Computed values

According to r²SCAN molecular dynamics, one impact of a neutral 50 eV Ar atom on clean m-HfO2(-111) (55° off-normal incidence, trajectory 1.49 Å from O 0.6 Å beneath the top and 0.70 Å from Hf 0.9 Å beneath the top, 0 K substrate, depths referenced to the uppermost host atom, positive downward, negative above it) (remark: one trajectory, not a mean) has a depth of the projectile at t = 0.8 fs of -3.55 Å, a depth of the projectile at t = 5 fs of -3.17 Å, a depth of the projectile at t = 9.2 fs of -2.80 Å, a depth of the projectile at t = 13.4 fs of -2.43 Å, a depth of the projectile at t = 17.6 fs of -2.05 Å and a depth of the projectile at t = 21.7 fs of -1.68 Å.